First-principles data

crystal & symmetry & case & functional & remark & result \\
\hline
amorphous phase of La$_{2}$Si$_{2}$O$_{7}$ & - & reaction Si-O + H2 → Si-H + H-O of one molecule with one Si-O bond, at one 1.63 Å bond picked for a low transition state, with the attacked Si bonded to 4 O, and the leaving O to 1 Si and 2 La at angles of 99° and 124° to the bond, at the transition state & r²SCAN+rVV10 & a learned potential made the glass; other bonds change too; the highest of 2 saddles; a higher saddle may lie on the way & distance between the attacked Si and the leaving O 1.69 Å; distance between the attacked Si and the attacking H of the molecule 2.98 Å; distance d(H–H) between the molecule's attacking atom and the atom being transferred 1.78 Å; separation between the departing oxygen and the hydrogen being transferred 0.99 Å \\
layered hexagonal (held flat) ZnO with Ge on 4.17% of the cation sites and compensating vacancies on 4.17% of the cation sites & - & stress-free, one quasi-random Zn44Ge2O48 cell & r²SCAN+rVV10 & not checked against measurements & unit-cell dimension a 3.407 Å; unit-cell dimension along the c axis 4.434 Å \\
V2N & P-31m & Os migration by the vacancy mechanism, on V's site, paired with a vacancy of V & r2SCAN & this method missed its lab check & activation energy of diffusion at a fixed vacancy concentration 2.40 eV \\
amorphous GaZnO_x (Ga/Zn = 2/1) & - & Zn atom (with a share of the trapped electrons; neighbours O at 1.90, 2.01 and 2.46 Å; nearest metal Ga at 2.36 Å; 2.55 Å from the defect) at interstitial H (charge -1; as a hydroxyl; nearest metals Ga at 2.4 Å, Zn at 2.5 Å, Zn at 2.6 Å, Zn at 2.6 Å and Ga at 2.7 Å) & r2SCAN & such values missed their lab check; a learned potential made the glass; metals trap two of the electrons; includes a lasting rearrangement of the glass & C_Q (e²qQ/h) of ⁶⁷Zn 38.7 MHz; electric field gradient asymmetry parameter 0.61 \\
freestanding WS$_{2}$ monolayer with adsorbed XeF$_{2}$ & - & undissociated, 0.72 molecules/nm² & ωB97M-V//r²SCAN+rVV10 & not checked against measurements & E$_{ad}$ (negative values indicate attraction to the surface) -0.30 eV \\
4H-silicon carbide & P6$_{3}$mc, #186 & complex formed by a titanium atom occupying a silicon lattice site and a beryllium atom occupying a silicon lattice site, 4H polytype, charge -1, spin 1/2, on the hexagonal site of Si and the quasi-cubic site of Si, about C1 symmetry, nucleus: C with 4 Si at 1.88 to 1.90 Å, 2.96 Å from the atom with the most spin & PBEsol on HSE06 geometries & - & ¹³C Fermi contact term a 9.13 MHz; ¹³C anisotropic hyperfine parameter b (A∥ = a + 2b) 4.73 MHz; Voronoi spin population of the atom 0.044 electrons \\
near-interfacial V_O defect containing 2 added H atoms, a-La$_{2}$O$_{3}$ on a-SiO$_{2}$ & - & 6.0 Å into the a-SiO$_{2}$ from interface 1 & r2SCAN & one site in one model; the passivant doesn't stay bonded at the defect; includes a wider rearrangement of the stack; an unsure charge correction; the same calculation in HSE06 missed its lab check & (+4/0) charge transition level above the VBM of amorphous La$_{2}$O$_{3}$ 0.11 eV \\
reactant complex of the gas-phase reaction RuCp2 + Si(OH)(OSiH3)3 → RuCp(OH) + Si(OSiH3)3(cyclo[CHCHCHCHCH]) & - & singlet; second reactant: a molecular model of a lone silanol; surface modeled: silica & PBE0-D3(BJ)//ωB97X-D3(BJ) & not checked against measurements & H − H(separated reactants) at 298 K -43.5 kJ/mol \\
amorphous InGaO_x (In/Ga = 2/1) & - & O atom (bonded to 4 In; to 3 In without the defect; 3.80 Å from the defect) at an O vacancy with one H 2.6 Å away (charge -1; as H on metal; the missing O was bonded to 3 In and 1 Ga; the metals nearest to the vacant site are In at 1.7 Å, Ga at 2.2 Å, In at 2.2 Å, Ga at 2.5 Å and Ga at 3.5 Å) & r2SCAN & not checked against measurements; a learned potential made the glass; metals trap two of the electrons, and in HSE06 such forms are almost never as stable as charge +1; without the cell's charged background, about 0.2 eV higher per unit of positive charge; with the core hole its sign may differ & initial-state O 1s core-level binding energy shift relative to the O average in the defect-free film -0.24 eV; O 1s binding energy shift in the initial-state approximation, relative to the same atom without the defect 0.36 eV \\
Al-terminated D023-ZrAl$_{3}$(110) covered by a C$_{2}$H$_{5}$ adlayer & - & surface cell area 1.47 nm² & rev-vdW-DF2 & the surface itself rearranges & work function at a coverage of 8.2 per nm² 4.31 eV; mean Bader charge per adsorbate at 8.2 per nm² -0.70 e \\
the reaction H2* → 2 H* on Mo(110) precovered with 1.7 PhMe per nm² & - & 1.75 nm² cell & optB88-vdW//rev-vdW-DF2 & the same calculation in rev-vdW-DF2 missed its lab check on clean surfaces' barriers; the search may have missed a lower arrangement of the layer & intrinsic activation energy of the surface step, from the adsorbed reactant 0.04 eV; activation barrier for the back reaction starting from separately adsorbed products 1.11 eV; transition-state level on the energy profile, with the gas-phase reactant as zero -0.26 eV \\
Ga7AlAs8 & F-43m & interstitial Ru, an ordered alloy & r²SCAN with HSE06 band edges & a lower state may be missing; such peaks were too low in GaN & PL band maximum ħω_max for radiative capture of a CBM electron in charge state +1 0.74 eV \\